First-principles data

crystal	symmetry	method	result
rhombohedral Mo2Co3Ag2	R3m	MACE-MPA-0 (machine-learned potential)	bulk modulus 156 GPa
BaLiSeF	P4/nmm	r²SCAN	mean electron mass 0.62 m_e